DFT results

Compound	Case	Theory	Remark	Isotropic hyperfine parameter a(⁶⁹Ga) [MHz]	Dipolar hyperfine coupling T(⁶⁹Ga) (A∥ = A_iso + 2T) [MHz]
wurtzite gallium(III) nitride	Ca dopant on a Ga site paired with an Al dopant on a Ga site (CaGa–AlGa), charge 0, spin 1/2, about C1 symmetry, nucleus: Ga with 4 N at 1.92 to 1.96 Å, 1.96 Å from the atom with the most spin	PBEsol on HSE06 geometries	the isotropic part lacks core polarization	-56.9	2.45
monoclinic gallia	N dopant on an O site paired with a Li dopant on a Ga site (NO–LiGa), charge +1, spin 1, on the Ga site with 4 O at a mean 1.84 Å and the O site with 3 Ga at a mean 1.91 Å, about C1 symmetry, nucleus: Ga with 4 O at 1.80 to 1.99 Å, 2.74 Å from the atom with the most spin	r2SCAN on HSE06 geometries	the isotropic part lacks core polarization; in a test radical the isotropic part was over 25% off the all-electron value	73.6	7.18